{"formula": "Na3Ni10O20", "sg": "P-1, No. 2", "case": "element: Na, temperature: 400, vacancies: 0", "xc": "PET-OMat, by classical dynamics", "remark": "an upper limit", "log10 of the Na tracer diffusivity D* (or its upper limit) from 400 K MD simulations of the pristine crystal with a universal ML force field [cm²/s]": -5.83, "log10 of the Na-ion conductivity (or its upper bound) at 400 K in the defect-free crystal from MD with a universal machine-learning potential [S/cm]": -1.29}